{"compound": "willemite-II silicon nitride", "space_group": "I4̄3d, cubic", "system": "neutral silicon vacancy, N-rich limit, 28-atom supercell", "method": "PET-OMat-S (machine-learned potential)", "formation enthalpy [eV]": 7.61}
{"compound": "AlGa₂Sb₃", "space_group": "Cm, monoclinic", "system": "neutral gallium-on-aluminum antisite defect, 30-atom supercell, elemental reference states", "method": "DFT-r2SCAN", "formation enthalpy [eV]": 0.04}
{"compound": "SbNbO4", "space_group": "Pna21", "system": "neutral Nb interstitial, 48-atom cell, from the pure elements", "method": "r²SCAN+rVV10", "remark": "doubtful: it includes the strain energy of another functional's geometry", "formation enthalpy [eV]": 1.14}
{"compound": "WS₂ (tungsten disulfide)", "system": "neutral tungsten vacancy in a sheet, W-rich limit, 36-atom supercell", "method": "DFT (LDA)", "remark": "doubtful: it includes the strain energy of another functional's geometry", "formation enthalpy [eV]": 7.15}